Calculated properties

Calculations on Al–Cl bond cleavage (Al(CH₃CH(CH₂)CH₃)3Cl* → Al(CH₃CH(CH₂)CH₃)3* + Cl*) on the Al/Co termination of CoAl(110) with optB88-vdW//rev-vdW-DF2 (remark: the same calculation in rev-vdW-DF2 missed its lab check; the program warned about an electronic state; the barrier may be too low, as DFT didn't follow the whole path) yield a forward activation barrier from the adsorbed reactant of 0.28 eV.

Calculations on acid hydrolysis of the Ge–F bond in Ge(OH)₃-F by aqueous H₃O⁺ (associative pathway, 3 additional explicit waters, etchant concentration 1 mol/L) with r²SCAN-D4/SMD//B3LYP-D4 (remark: this method missed its lab check; probably too high, as the hydronium must stay beside the bond) yield a Gibbs energy change ΔG for forming the prereaction complex from the separated reactants at 25 °C of 25.5 kJ mol⁻¹, a ΔG_TS1 relative to the sum of the isolated reactants (Ge–O bond making, T = 25 °C) of 35.1 kJ mol⁻¹, a Gibbs free energy change for forming the intermediate adduct from the separated reactants at 25 °C of 25.0 kJ mol⁻¹, a ΔG(separated reactants → TS2) for Ge–F bond cleavage with 2 transfers of H at 25 °C of 56.2 kJ mol⁻¹ and a ΔGPC relative to isolated reactants (T = 25 °C) of 33.7 kJ mol⁻¹.

Calculations on an In atom (with a share of the trapped electrons; neighbours O at 2.12, 2.12, 2.16 and 2.50 Å; nearest metal Zn at 2.69 Å; 1.7 Å from the defect) at an O vacancy holding one H (charge -1; as H on metal; the missing O was bonded to 2 In and 2 Zn; nearest metals In at 1.7 Å, Zn at 1.8 Å, In at 2.1 Å, Zn at 2.3 Å and Ga at 3.4 Å) in amorphous InGaZnO₄ with a low mass density of 5.24 g cm⁻³ with LAK on r²SCAN geometries (remark: such values missed their lab check, which had only other elements; a learned potential made the glass; it may ionize in a larger cell; metals trap two of the electrons, and in HSE06 such forms are almost never as stable as charge +1) yield a ¹¹⁵In quadrupole coupling C_Q (eQV_zz/h) of -326 MHz and an EFG tensor asymmetry of 0.51.

With ωB97M-V/SMD//B3LYP-D4 with 12 explicit outer waters, we obtain for the aqueous [VO(O₂)(OH)₂]⁻ ion (roughly square pyramidal, singlet, ligand bound by 2 O; ligand, in any protonation state: peroxide) a total IAO charge of the explicit outer hydration shell of -0.14 e.

Calculations on gaseous Mo(CH3N(CH3)NH)Cl3 with ωB97M-V//ωB97X-D3(BJ) (remark: the singlet is spin-contaminated, so the true gap may be twice this) yield a singlet–triplet gap (ES − ET) of 34.1 kJ mol⁻¹.

With CCSD(T)//PBE0-D3(BJ), we obtain for the gas-phase reaction B(vinyl)3 → BH(vinyl)2 + C2H2 (remark: not checked against measurements) a single-step barrier height in enthalpy at 298 K of 205.4 kJ mol⁻¹.

Calculations on the gas-phase reaction SiH2(NMe2)2 + NH3 → SiH2(NH2)(NMe2) + HNMe2 with r²SCAN-D4//PBE0-D3(BJ) (remark: not checked against measurements) yield a reaction enthalpy at 298 K of 4.9 kJ mol⁻¹.

Calculations on the reaction [CH3S]* + MoCl5 → Cl* + [CH3S]MoCl4 at a full inhibitor layer of methanethiol (bound by MeSH → CH3S* + ½ H2; 7.8 per nm²) on pristine Mo(110) (surface cell area 1.54 nm²) with r²SCAN+rVV10 (remark: not checked against measurements; from a constrained structure, not a true saddle) yield an energy of the transition state with respect to the separated reactants of -0.91 eV.

With r²SCAN+rVV10, we obtain for TaCl₅ on monoclinic HfO₂(001) after fluorination to 7.6 bridging F per square nanometre (0.95 intact molecules per nm²) (remark: one of several forms of this termination; the surface is metastable, as it has a lower form) a Bader net charge on the adsorbed molecule or its fragments of -0.05 e and an adsorbate-induced shift of the vacuum level of 0.31 eV.

With DLPNO-CCSD(T)/CBS//B3LYP-D4 plus ωB97M-V/SMD solvation, we obtain for the aqueous oxidation of the Si-Si bond of Si(SiH3)(OH)2-SiH3 (a cluster model of silicon) by H2O2 (3 further explicit waters, etchant at 1 mol/L, multistep oxidation) (remark: this method missed its lab check) an activation free energy at 25 °C (largest rise from the reactants or any earlier minimum) of 93.3 kJ mol⁻¹ and a log10 of the Eyring rate constant per bond (s⁻¹) at 25 °C and 1 M etchant of -3.6.

With r²SCAN+rVV10, we obtain for O₃ on hydroxylated monoclinic ZrO₂(1̄11) with 4.5 bridging OH per nm² (0.75 intact molecules per nm²) a Bader net charge on the adsorbed molecule or its fragments of -0.57 e, an adsorbate-induced shift of the vacuum level of 0.14 eV and an adsorbate magnetic moment, Hirshfeld spin analysis, magnitude of 0.57 Bohr magnetons.

Calculations on gaseous C6F12O (name: perfluoro(2-methyl-3-pentanone)) with r²SCAN-D4//ωB97X-D3(BJ) yield an IP_ad of 10.50 eV.